Within HSE06 + Boltzmann transport with a constant mean free path, Y<sub>2</sub>Cu<sub>2</sub>In [P4/mbm] (r2SCAN-relaxed structure) (remark: the same calculation in r2SCAN missed its lab check) is found to have an apparent carrier density from the size of the mean Hall coefficient at 295 K of 4.50 ×10²² cm⁻³ and a Hall mobility at 295 K per nm of mean free path of 1.02 cm²/(V s).

Within r2SCAN + Boltzmann transport with a constant mean free path, TaCoB<sub>2</sub> [Pnma] (at the r2SCAN equilibrium geometry, lattice constants ordered b < a < c) (remark: this method missed its lab check; the bands' parts of the mean Hall coefficient nearly cancel, so unequal scattering could change even its sign) is found to have an apparent carrier density from the size of the mean Hall coefficient at 295 K of 1.21 ×10²² cm⁻³ and a Hall mobility at 295 K per nm of mean free path of 1.75 cm²/(V s).